First-principles data

1. gas-phase reaction Zr(NMe2)4(PMe3) → Zr(NMe2)4 + PMe3: PBE0-D3(BJ) Zr-P bond length to the leaving ligand in the reactant 2.940 angstrom, sum of Wiberg-Mayer bond orders to the leaving ligand 0.28, relaxed bond force constant k_relaxed for the bond that dissociates 42 N/m, q_Bader(leaving ligand) in the reactant 0.05 e, electronic dissociation energy to unrelaxed fragments 86 kJ mol⁻¹